compound & space group & system & experimental value & method & remark & result \\
\hline
CdGeSe$_{4}$Zn & I$\bar{4}$, no. 82 & biaxially strained by -1.5% in the (001) plane & - & DFT-r2SCAN & - & E$_{strained}$ − E$_{unstrained}$ 2.977 meV/atom; mean in-plane normal stress in the tension-positive convention -1.255 GPa \\
C$_{2}$HgN$_{2}$O$_{2}$ & Cmce, no. 64 & external pressure of 4.5 GPa & - & rev-vdW-DF2 & - & mean atomic volume 12.8 Å3/atom \\
ScTe$_{3}$ & Cmcm, no. 63 & - & - & r2SCAN+D3(BJ) & - & mean atomic volume 27.9 Å3/atom \\
InPS$_{3}$ & Immm, no. 71 & - & - & DFT (LDA) & doubtful: it relaxed to a cell whose proportions differ from the given one's by over 8%; without LO-TO splitting & top zone-centre optical mode 626 1/cm \\
CoCN$_{2}$ (cobalt carbodiimide) & P6$_{3}$/mmc, no. 194 & - & - & PBEsol+DMFT & - & maximum PM-phase persistent d-shell moment 0.442 μ_B; largest equal-time local magnetic moment of any d shell 1.381 μ_B; effective mass enhancement 1.842 \\
Au$_{2}$CoInPd & P3m1, no. 156 & ε_[0001] = -2%, uniaxial & - & DFT-r2SCAN & - & density of electronic states g(E) within roughly 0.4 eV on either side of the Fermi level 0.464 states/eV per atom; largest local magnetic moment (spin contribution) 2.145 μ_B; E$_{strained}$ − E$_{unstrained}$ 3.116 meV/atom; applied uniaxial stress (σ > 0 for tension) -3.056 GPa \\
TaNbCo3Cu & R3m & - & - & MACE-MPA-0 (machine-learned potential) & - & lowest optical phonon frequency at Γ (imaginary shown as negative) 51.63 1/cm \\
K4IrS4 & C2/m & - & - & DFT-PBEsol & not the ground state & average K-site bond length (first coordination sphere) 3.530 Å \\
cinnabar (HgS) & P3221 & +1.5% biaxial strain in the (11-20) plane & unstrained HgS (P3121): density = 8.09 g/cm³ (vermilion); unstrained HgS (cinnabar, P3121): a = 4.146, c = 9.497 Å & HSE06+D3 & - & lattice constant c 9.763 Å; density 7.424 g/cm3; nearest-neighbor distance averaged over all atoms 2.363 Å; distance from mercury to the closest atom in its first coordination shell 2.363 Å; distance from mercury to the furthest atom in its first coordination sphere 2.364 Å; out-of-plane strain normal to (11$\bar{2}$0) -0.642 % \\
TiMnCo2 & P4/mmm & - & - & DFT-PBEsol & - & magnetic moment 1.20 μB per atom \\
C$_{4}$V$_{3}$W & P4/mmm, no. 123 & - & - & DFT-PBEsol & - & lowest optical phonon frequency at Γ (imaginary shown as negative) 134.0 1/cm \\
CdMg$_{2}$S$_{4}$Zn & P3m1, no. 156 & P3m1 site ordering, fraction of unlike pairs = 30% & - & SevenNet-l3i5 (machine-learned potential) & - & energy relative to the P3m1 ordering with 20% unlike pairs 1.540 meV/atom \\
HfNb$_{2}$O$_{8}$W & Cmmm, no. 65 & - & - & WC & - & E$_{form}$ -2.66 eV/atom \\
Au$_{2}$Cr & Pnma, no. 62 & - & - & MACE-MPA-0 (machine-learned potential) & not the ground state & bulk modulus B$_{0}$ 129 GPa \\
As$_{2}$Ga$_{2}$Se$_{3}$Te$_{3}$ & P2/m, no. 10 & - & - & DFT-PBEsol & - & mean atomic volume 24.1 Å3/atom \\
UAuC2 & P4/nmm & - & - & DFT-r2SCAN & doubtful & E$_{form}$ 0.18 eV/atom \\